Calculated properties

At the PET-OMAD-S+D3(BJ) (machine-learned potential) level, Sn2BiSbS5 [Cm] shows a K0 of 49 GPa.
At the EAM (force field) level, AgCu8 [R-3] shows a K0 of 143 GPa.
At the r²SCAN level, Y4SnSbSeS [P2/m] shows a K0 of 69 GPa.
At the PBEsol level, ordered Hg0.75Zn0.25Te [I-42m] shows a K0 of 44 GPa.
According to PBEsol, Sr3AlO [Pm-3m] has a K0 of 43 GPa.
At the PET-OMat-S (machine-learned potential) level, V7W6 [R-3m] shows a K0 of 232 GPa.
According to PBEsol, FrLiMgTe2 [I-4m2] has a K0 of 20 GPa.
At the SevenNet-0 (machine-learned potential) level, LaScAl4 [F-43m] shows a K0 of 78 GPa.
According to r²SCAN, MnPtCuAl [F-43m] has a K0 of 160 GPa.
According to MACE-MPA-0 (machine-learned potential), Hf4TaMo3Ge4 [Pm] has a K0 of 186 GPa.
At the PBEsol level, FeNi4Zn3 [P4/mmm] shows a K0 of 179 GPa.
According to PBEsol, TaNb4CN4 [I4mm] has a K0 of 326 GPa.